{"compound": "Cr3Si", "space_group": "No. 223", "system": "vacancies created by randomly removing Cr atoms, 6.2 per 100 lattice sites, i.e. 8% of the Cr sublattice, ferromagnetic initialization", "method": "PBEsol", "remark": "from only one cell", "shortest distance from Si to the nearest Si [Å]": 3.66, "shortest distance from Si to the nearest Cr [Å]": 2.39, "shortest distance from Cr to the nearest Cr [Å]": 2.16}
{"compound": "RhAl", "space_group": "No. 221", "system": "random substitution of aluminum by silicon, 2.8 defects per 100 lattice sites, i.e. 6% of the Al sublattice", "method": "PBEsol", "shortest distance from Si to the nearest Si [Å]": 3.04, "shortest distance from Si to the nearest Al [Å]": 2.96, "shortest distance from Si to the nearest Rh [Å]": 2.49, "shortest distance from Al to the nearest Al [Å]": 2.92, "shortest distance from Al to the nearest Rh [Å]": 2.54, "shortest distance from Rh to the nearest Rh [Å]": 2.85}